Q: What does rev-vdW-DF2 give for the reaction Ru(Me-amd)2(CO)2* → Ru(CH3NC(CH3)NCH2)(Me-amd)(CO)2* + H* on Ru(10-15) precovered with 5.9 Al per nm² (1.69 nm² cell, Me-amd: N,N'-dimethylacetamidinate) (remark: this method missed its lab check on clean surfaces' barriers)?
A: The energy barrier for the surface reaction from the adsorbed initial state is 0.74 eV and the transition-state energy referenced to the vapor-phase reactant is -3.42 eV.

Task: estimate the r2SCAN+rVV10//rev-vdW-DF2 result for the reaction Ti(N(CH3)2)2Cl2* → Ti(CH3NCH2)(N(CH3)2)Cl2* + H* on Al-terminated γ-TiAl(110) precovered with 5.8 C2H5 per nm² (1.37 nm² cell) (remark: the same calculation in rev-vdW-DF2 missed its lab check on clean surfaces' barriers; the surface itself rearranges; the energy of spin polarization is rev-vdW-DF2's; may include a further rebuilding of the surface; the slab's lower magnetic state isn't used).
Answer: energy barrier for the surface reaction from the adsorbed initial state 2.08 eV and transition-state energy referenced to the vapor-phase reactant 1.49 eV

Q: What does optB88-vdW//rev-vdW-DF2 give for SiH2Cl2* → SiHCl2* + H* on Co/Si-terminated CoSi(100) with 1.3 iPr-amd per nm² (1.56 nm² cell, iPr-amd: N,N'-diisopropylacetamidinate) (remark: the same calculation in rev-vdW-DF2 missed its lab check on clean surfaces' barriers; it may split as it lands)?
A: The energy barrier for the surface reaction from the adsorbed initial state is 0.28 eV.

Task: estimate the RPBE//rev-vdW-DF2 result for the reaction Al(CH3)3* → Al(CH3)2* + CH3* on Al-terminated RuAl(100) precovered with 1.2 (EtCp) per nm² (1.61 nm² cell) (remark: the barrier may be too high, as the path starts above the reactants' lowest state; the saddle has no imaginary mode on a rigid slab; the layer rearranges into a higher form than its reference, and a lower one may exist; the search may have missed a lower arrangement of the layer).
Answer: energy barrier for the surface reaction from the adsorbed initial state 0.68 eV and transition-state energy referenced to the vapor-phase reactant 0.55 eV